Calculations on Mo5 cluster adsorbed on clean alpha-MoO3(010) (most favorable adsorption geometry found, cluster unreacted with the surface) with PBEsol (remark: the same calculation in r2SCAN+rVV10 missed its lab check; an atom lies within the surface; includes a change of depth between the clusters; a larger cell may hold a lower, longer shape) yield an E_3 + E_2 − EN (adsorbed clusters, N the total number of atoms) of -0.92 eV.